α-Al$_{2}$O$_{3}$ (0001) (hydroxylated, bridging OH: 15.3 nm⁻²), F atom (bonded to P) of intact adsorbed PF5, θ = 0.73 nm⁻²; r2SCAN+rVV10 (remark: at best metastable, as a reacted form is lower; a bond of the surface opens); d(F–P) 1.58 angstrom; z coordinate relative to the highest non-hydrogen atom of the slab without adsorbate 3.9 angstrom